Computed values

cyclo[CH2CH2CH2CHCHCH] adsorbed on Ru(10-15) was studied in rev-vdW-DF2, where its net Bader charge on the adsorbate equals -0.26 e, its work function change on adsorption (one adsorbate per 1.35 nm²) equals -0.47 eV and its highest harmonic wavenumber of the adsorbate equals 3057 cm-1.